First-principles data

corundum-type Ga2O3, (0001)-oriented surface, 9.0-Å-thick slab | SCAN | ionisation energy 7.07 eV
TiSSe (P63mc), sheet, 1 layer | LDA | density of states within about 0.2 eV of the Fermi energy 0.279 states/eV per atom
In2AlP3 (P3m1), (11-20) surface, 8.1 Å film | r²SCAN | electron affinity χ 3.98 eV
K3P (No. 194), (0001)-oriented surface, 20.3-Å-thick slab | HSE06 | ionisation energy 2.41 eV
Ta2NbGe6 (C222) | LDA | density of states within about 0.4 eV of the Fermi energy 0.339 states/eV per atom
Mo2S3Se (No. 12), isolated sheet, 1 ML | LDA (remark: doubtful) | electron affinity χ 4.29 eV
Ga2AlSb3 (P3m1), (11-20) surface, 4.4 Å film | PET-OMat-S+D3(BJ) (machine-learned potential) | surface energy per unit area 0.61 J/m2
PdNiSi2 (No. 31), (010)-oriented surface, 10.7-Å-thick slab | LDA | work function φ 4.95 eV
L10 AuAg (No. 123) | PBE | formation enthalpy -0.06 eV atom⁻¹; vs experimental value: Ag0.5Au0.5 (alloy, Fm-3m): formation enthalpy -0.95 kcal/mol (solid solution)
VF4 (No. 14) | r2SCAN+D3(BJ) | formation enthalpy -3.08 eV atom⁻¹; vs experimental value: formation enthalpy -321 kcal/mol (298 K)
TiGeSi (No. 22), (110)-oriented surface, 8.4-Å-thick slab | r²SCAN | density of states within about 0.2 eV of the Fermi energy 0.510 states/eV per atom
Ba4I7Cl (No. 6) | PBEsol (remark: doubtful) | orientationally averaged effective hole mass (harmonic average) 0.987 m_0
SnSi3Ge4 (No. 156), P-on-Ge substitution (P_Ge) (site 2 of 4), 1/16 substitution | SevenNet-l3i5 (machine-learned potential) | substitutional energy -0.15 eV
TiAs (No. 194), (11-20)-oriented surface, 7.3-Å-thick slab | PBE | surface energy per unit area 1.31 J/m2
Ti4Ni4Si3Ge (No. 215) | PBEsol | bulk elastic modulus 167 GPa
Sc2AlN3 (No. 12), (001)-oriented surface, 17.7-Å-thick slab | MACE-MPA-0 (machine-learned potential) | surface energy per unit area 1.96 J/m2
YSc4N5 (R-3m), neutral N vacancy (site 2 of 3), 30-atom cell | PBEsol | average outward relaxation of the first-neighbor shell around the defect 0.114 Å | maximum change in position of a host atom 0.115 Å
hexagonal antiperovskite NaBa3N, C-on-N substitution (C_N), 1/6 substitution | r²SCAN | density of states within about 0.4 eV of the Fermi energy 0.695 states/eV per atom
C54-TiSi2, (010)-oriented surface, 6.1-Å-thick slab | PBE (remark: doubtful: it includes the strain energy of another functional's geometry) | surface energy per unit area 1.87 J/m2
cuprite (Cu2O), F-on-O substitution (F_O), 1/8 substitution | PBEsol (remark: doubtful) | change in cell volume per atom 2.778 %
LiBaF3 (No. 221), neutral F vacancy defect (Vac_F), 40-atom host supercell, chemical potentials taken from the elemental phases | r²SCAN | E_form 7.04 eV
Na3LiH4 (No. 221) | PBE (remark: doubtful: the cell and its end members may not have kept one structure) | excess enthalpy over a mechanical mixture of Fm-3m NaH and Fm-3m LiH 43.76 meV per atom
InAlN2 (P3m1) | PBEsol | a 3.315 Å | c-axis length 10.85 Å
GaAlNP (No. 160), (11-20)-oriented surface, 5.3-Å-thick slab | PBEsol | computed band gap 0.62 eV
Mg2InGa3O8 (R-3m) | PBEsol (remark: doubtful: it includes the strain energy of another functional's geometry) | excess enthalpy over a mechanical mixture of Fd-3m MgGa2O4 and Fd-3m MgIn2O4 22.61 meV per atom
WC-type NbN (P-6m2), (11-20) surface, 8.9 Å film | PBE | work function φ 4.07 eV; vs experimental value: NbN (phase not stated): work function 3.92 eV
A15 V3Ir, Fe-on-Ir substitution (Fe_Ir), 1/8 substitution | r²SCAN (remark: doubtful: it includes the strain energy of another functional's geometry) | substitutional energy 1.99 eV
CdInAlO4 (No. 160), (11-20)-oriented surface, 6.6-Å-thick slab | PBE+D3 | ionisation energy 6.16 eV
Ga3Al2P3As2 (No. 8), Zn-on-Ga substitution (Zn_Ga) (next to 4 As), 1/9 substitution | PBE+D3(BJ) (remark: doubtful: it includes the strain energy of another functional's geometry) | substitutional energy 0.82 eV
CaRuO3 (Pnma), (100) surface, 11.1 Å film | HSE06+D3(BJ) | maximum spin magnetic moment on a single atom 1.100 μ_B
Al2SeS, neutral Al-on-Se antisite defect (Al_Se) in a sheet, supercell of 36 atoms | HSE03 | computed largest eigenvalue gap in the neighborhood of the Fermi level 0.926 eV | computed HOMO-LUMO energy gap ΔE_HL 0.169 eV | net spin magnetisation per cell 1 μ_B | maximum spin magnetic moment on a single atom 0.056 μ_B
WCoIr (No. 74) | rVV10 (remark: doubtful: it includes the strain energy of another functional's geometry) | formation enthalpy 0.10 eV atom⁻¹